Simulation summary

AM05 run on GeSbTe₃, 2D slab finished: density of states within about 0.4 eV of the Fermi energy = 0.545 states/eV per atom
HSE06 run on Sn₅Ge₂Si₅ (Pm, #6) finished: density of states within about 0.4 eV of the Fermi energy = 0.056 states/eV per atom
PBEsol run on Zr₅CoPb₃ (P6₃/mcm, #193), Au replacing Co (Au_Co), site fraction 1/4 finished: density of states within about 0.4 eV of the Fermi energy = 0.857 states/eV per atom, near-E_F spin polarization = 0.43 %, net spin magnetic moment per cell = 1.406 μB, largest local magnetic moment (spin contribution) = 0.449 μB
rVV10 run on W₃VS₄Se₄ (Cm, #8), neutral vacant W site (Va_W) (site 1 of 3), simulation box of 24 atoms finished: density of states within about 0.4 eV of the Fermi energy = 0.489 states/eV per atom
PBEsol run on V₆IrAl (Pm-3, #200), Ag replacing Ir (Ag_Ir), site fraction 1/4 finished: density of states within about 0.4 eV of the Fermi energy = 1.069 states/eV per atom
HSE06 run on Ca₂Ru₃CoGe₄ (P-4m2, #115), Os replacing Ru (Os_Ru) (site 1 of 3), site fraction 1/9 finished: density of states within about 0.4 eV of the Fermi energy = 0.342 states/eV per atom
PBEsol run on CsCl-type CoSi (Pm-3m), Nb substituting for Co, 25% Nb finished: density of states within about 0.4 eV of the Fermi energy = 0.597 states/eV per atom, near-E_F spin polarization = -4.38 %
r2SCAN run on L12 Fe₃Ga (Pm-3m, #221), Au replacing Fe (Au_Fe), site fraction 1/24 finished: density of states within about 0.4 eV of the Fermi energy = 0.469 states/eV per atom, near-E_F spin polarization = -40.46 %, net spin magnetic moment per cell = 56.94 μB, largest local magnetic moment (spin contribution) = 2.692 μB
rVV10 run on Ge₅Te₆ (C2/m, #12), Sb replacing Ge (Sb_Ge) (site 2 of 3), site fraction 1/15 finished: density of states within about 0.4 eV of the Fermi energy = 0.499 states/eV per atom
SG4 run on Ti₃AuH₃ (Pm-3n, #223) finished: density of states within about 0.4 eV of the Fermi energy = 0.545 states/eV per atom
PBEsol run on Mg₂NiSi (P6₃/mmc, #194), (10-10) surface plane, d_slab = 10.6 Å finished: density of states within about 0.4 eV of the Fermi energy = 0.372 states/eV per atom
r2SCAN run on MnCoPtZn (F-43m), neutral Mn-on-Pt antisite, 32-atom cell finished: density of states within about 0.4 eV of the Fermi energy = 0.590 states/eV per atom, near-E_F spin polarization = -34.63 %, net spin magnetic moment per cell = 45.1 μB, largest local magnetic moment (spin contribution) = 3.846 μB
TM run on NbPdSi (Pnma, #62) finished: density of states within about 0.4 eV of the Fermi energy = 0.563 states/eV per atom
HSEsol run on IrAl₃ (P6₃/mmc, #194), Li replacing Ir (Li_Ir), x_Li = 25% finished: density of states within about 0.4 eV of the Fermi energy = 0.211 states/eV per atom
r2SCAN run on In3Au6BiSb2 (Cm) finished: density of states within about 0.4 eV of the Fermi energy = 0.343 states/eV per atom, E_mix (ref. InAu₂Sb and InAu₂Bi, both R3m) = 2.103 meV atom⁻¹
r2SCAN run on MgLa₂Cu₄Si₃ (P-4m2, #115), Ca replacing Mg (Ca_Mg), site fraction 1/4 finished: density of states within about 0.4 eV of the Fermi energy = 0.419 states/eV per atom
r²SCAN+SOC run on Ba2Ag4Sn3Bi (P-4m2) finished: density of states within about 0.4 eV of the Fermi energy = 0.439 states/eV per atom
WC run on Zr2BiO2 (I4/mmm), neutral Bi vacancy, 25-atom cell finished: density of states within about 0.4 eV of the Fermi energy = 0.465 states/eV per atom
OFR2 run on copper(II) molybdate-III, W replacing Cu (W_Cu), site fraction 1/4 (remark: not the ground state) finished: density of states within about 0.4 eV of the Fermi energy = 0.288 states/eV per atom, net spin magnetic moment per cell = 0.001 μB, largest local magnetic moment (spin contribution) = 0.000 μB
r2SCAN run on V5W4 (P-3m1) finished: density of states within about 0.4 eV of the Fermi energy = 0.958 states/eV per atom
OFR2 run on La₆RhSb₂ (P31m, #157) finished: density of states within about 0.4 eV of the Fermi energy = 1.178 states/eV per atom
r2SCAN run on Ta₃TiMo₂Pt₂ (I4mm, #107) finished: density of states within about 0.4 eV of the Fermi energy = 0.716 states/eV per atom
PBEsol run on Ti₄C₃Bi (P6₃/mmc, #194), N replacing C (N_C) (site 1 of 2), x_N = 4.17% finished: density of states within about 0.4 eV of the Fermi energy = 0.478 states/eV per atom
r²SCAN+SOC run on Mo2Al (P-3m1) finished: density of states within about 0.4 eV of the Fermi energy = 0.470 states/eV per atom